First-principles data

Compound & Space group & Case & Method & Remark & Result \\
\hline
TiCl4 adsorbed on bare bixbyite Y2O3(111) & - & coverage 0.52 per nm², intact & RPBE-D3//r2SCAN+rVV10 & not checked against measurements; at best metastable, as a reacted form is lower in r2SCAN+rVV10 & adsorption energy (negative if bound) -3.16 eV \\
hydroxylated α-cristobalite SiO2(101) surface with a single-silanol density of 4.9 OH/nm² & - & etch step (*O)3Si(OH) + HF(g) + MeOH(g) → (*O)3SiF + CH3OH(g) + H2O(g) (HF replacing OH, with MeOH as the proton's relay), A = 1.63 nm² per surface cell & RPBE//r2SCAN+rVV10 & r2SCAN+rVV10 missed its lab check on barriers & activation barrier (from the adsorbed state) 1.07 eV; transition-state energy (relative to the separated reactants) 0.40 eV; reverse barrier (from the adsorbed products) 1.30 eV; overall barrier (largest rise from any state to a later one, desorption included) 1.07 eV \\
regular network O atom close to the interface of amorphous Al2O3 on amorphous InGaZnO4 & - & 1.6 Å into the amorphous InGaZnO4 from interface 2, total charge +1, reaction: O-H → H on another O, sought towards the channel's middle & HSE & one path at one site in one model; an end point may not be fully relaxed; may include a change elsewhere in the stack; the reactants have a lower arrangement; not checked against measurements & forward barrier 0.05 eV \\
a-InGaZnO (In:Ga:Zn = 3:1:2) & - & In atom (neighbours O at 2.09, 2.13, 2.30 and 2.34 Å; H at 1.74 Å; nearest metal Ga at 3.07 Å; 1.74 Å from the defect) at interstitial H (charge -1; as H on metal; nearest metals In at 1.7 Å, Ga at 2.9 Å, In at 3.0 Å, In at 3.4 Å and In at 3.4 Å) & HSE06 ΔSCF on r2SCAN geometries & not checked against measurements; a learned potential made the glass; usually not the lowest form at this charge; without the cell's charged background, about 0.2 eV higher per unit of positive charge & core-level In 3d binding-energy shift (relative to its element's mean in the defect-free film) -0.06 eV \\
gaseous Ru(EtCp)(CO)2⁺ & - & singlet, rearranged, cation of: dicarbonyl(ethylcyclopentadienyl)ruthenium & ωB97X-D3(BJ) & - & shortest Ru-C distance 1.939 Å \\
bond scission of adsorbed CHNH that gives CH* and NH* on the Si-terminated (111) surface of CoSi2 & - & - & RPBE//rev-vdW-DF2 & not checked against measurements & reaction energy (each species adsorbed separately) 0.97 eV \\
4H-SiC & #186 & substitutional Mg on the Si site (Mg_Si), 4H, Si(k) site, q = -2, defect concentration 1×10²⁰ cm⁻³, free-carrier scattering neglected, directionally averaged & r2SCAN + T-matrix and Boltzmann transport & this method missed its lab check on dopants that give free carriers; the defect's scattering is probably a little low & lattice thermal conductivity at 300 K (with only the defect's force-constant change) 287 W/(m K) \\
adsorbed SiH3Cl on bare Ru(0001) & - & coverage 0.99 per nm², reacted: split into SiCl (on Ru) and 3 × H (on Ru), 3 Si-H bonds opened & rev-vdW-DF2 & the same calculation in r2SCAN+rVV10 missed its lab check & reactive adsorption energy from the gas (negative if exothermic) -3.76 eV \\
one Re atom on free-standing monolayer 1H-MoS2 with two S vacancies, one in each face and as close as they can be & - & - & rev-vdW-DF2 on r2SCAN+rVV10 geometries & not checked against measurements; leaving the opening costs more & barrier to pass through the sheet from where it lands 2.22 eV \\
InGaZnO4 (amorphous, quench rate = 270 K/ps) & - & O atom (of those within 4 Å) whose 1s level changes most at an O vacancy (charge 0) & LAK on r2SCAN geometries & such values missed their lab check; a learned potential made the glass; some sites may ionize in a larger cell; some sites aren't minima in HSE06; some sites include a lasting rearrangement of the glass & size of the quadrupole coupling C_Q of ¹⁷O (mean over the 3 sites where it's bonded to 2 In and 2 Zn) 2.12 MHz; size of the quadrupole coupling C_Q of ¹⁷O (mean over the 4 sites where it's bonded to 3 In) 3.70 MHz; size of the quadrupole coupling C_Q of ¹⁷O (mean over the 3 sites where it's bonded to 1 In, 1 Ga and 1 Zn) 4.65 MHz \\
reaction IrCp(CO)2(g) + 2 H2O(g) → Ir(s) + 3/4 CpH(g) + 3/4 CO2(g) + 5/2 CO(g) + 9/4 H2(g) & - & - & ωB97M(2) with measured sublimation enthalpies & the same calculation in ωB97M-V missed its lab check & reaction enthalpy at 298 K 2.58 eV \\
Ge at the Σ9 (221)[1-10] symmetric tilt grain boundary in fcc Cu & - & substituting for Cu 1.6 Å from the boundary plane, one solute atom per 0.77 nm² & r²SCAN & this method missed its lab check & segregation energy from a substitutional site in bulk Cu (negative if bound) -0.14 eV \\
gas-phase reaction Al(NiPr2)3 → AlH(NiPr2)2 + iPrN=CMe2 & - & - & r2SCAN-D4//PBE0-D3(BJ) & not checked against measurements & reaction enthalpy at 298 K 122.1 kJ/mol \\
gaseous Co(NH2)(chd) & - & name: amido(1,3-cyclohexadiene)cobalt & ωB97M-V//ωB97X-D3(BJ) & a ground state's spin is unsure & C 2p share of the extra electron's orbital in the relaxed anion 70 %; Co 4s share of the extra electron's orbital in the relaxed anion 8 %; Co 3d share of the extra electron's orbital in the relaxed anion 7 %; H 1s share of the extra electron's orbital in the relaxed anion 5 %; root-mean-square radius of the extra electron's orbital in the relaxed anion 2.1 Å \\
bare RuAl(110) & - & C atom (bonded to 2 H, N and C; C-N 1.43 Å, C-C 1.51 Å) of intact adsorbed SiH3(NEt2), coverage 1.00 per nm² & PBEsol ΔSCF on r2SCAN+rVV10 geometries & its lab check passed, but had no case like this; at best metastable, as a reacted form is lower & core-level C 1s binding energy (from the Fermi level, calibrated to one measured line) 285.37 eV \\
layered hexagonal AlN (layers constrained to be planar) with 33.3% of all cations replaced by Sc, exclusively in alternate basal planes & - & fully relaxed Al32Sc16N48 supercell & r2SCAN+rVV10 & - & mean Bader charge of Sc 1.89 e; mean Bader charge of Al 2.50 e; mean Bader charge of N -2.30 e \\
the reaction Al(CH3)Cl2* → Al(CH3)Cl* + Cl* on Al/Rh-terminated RhAl(110) & - & - & harmonic transition-state theory on optB88-vdW//rev-vdW-DF2 & the same calculation in rev-vdW-DF2 missed its lab check on barriers; no saddle was found on the path & log10 of the backward rate constant in s⁻¹ (300 °C, per site at unit coverages) 12.6; log10 of the reaction probability per collision from the gas (300 °C) 0.0 \\
gas-phase reaction SnCl3(NiPr2) → SnHCl3 + iPrN=CMe2 & - & - & ωB97M(2)//PBE0-D3(BJ) & not checked against measurements & reaction enthalpy at 298 K 82.2 kJ/mol \\
Si(100)-(2×1), with one H on each dimer atom & - & (dimethylamino)trimethylsilane adsorbed, 1.18 nm² cell & transition-state theory on optB88-vdW//r2SCAN+rVV10 & not checked against measurements & log10 of the rate constant of molecular desorption in s⁻¹ (150 °C) 10.9; log10 of the rate constant of molecular desorption in s⁻¹ (250 °C) 12.0; log10 of the rate constant of molecular desorption in s⁻¹ (350 °C) 12.8 \\
CH2CHCHCCH2* → CH2CCHCCH2* + H* on Mo(111) & - & - & optB88-vdW//rev-vdW-DF2 & not checked against measurements & reaction energy (each species adsorbed separately) -0.18 eV \\
amorphous HfO2 surface bearing 6.7 OH groups per nm² & - & bis(ethylcyclopentadienyl)ruthenium adsorbed on a full inhibitor layer of ethanol (bound by EtOH + OH* → C2H5O* + H2O; 5.9 per nm²), less one molecule per cell,, slab cell with a surface area of 1.19 nm² & r2SCAN+rVV10 & one patch of a glass that a learned potential made & shortest distance from the molecule's H to an inhibitor's H 2.09 Å; height of the precursor's Ru above the undisturbed layer's top heavy atom 0.1 Å; net Bader charge of the adsorbed molecule 0.01 e \\
gaseous W(CF3)F5 & - & name: pentafluoro(trifluoromethyl)tungsten & ωB97X-D3(BJ) & - & W-C distance 2.210 Å; W-F distance (center to ligand) 1.840 Å; smallest C-W-F angle 75 degrees; largest C-W-F angle 132 degrees; smallest F-W-F angle 80 degrees; largest F-W-F angle 141 degrees \\
HCHO* → HCO* + H* on the Si-terminated Mo3Si(110) surface & - & - & RPBE//rev-vdW-DF2 & not checked against measurements & reaction energy (each species adsorbed separately) 0.54 eV \\
O on S's site beside a vacancy of S in the same plane in free-standing monolayer 2H-MoS2 & - & - & rev-vdW-DF2 & a lower bound, as the guest's own compounds aren't counted; not checked against measurements & formation energy when neutral (Mo-rich, with O from O2 gas) -1.23 eV; formation energy when neutral (S-rich, with O from O2 gas) 1.44 eV \\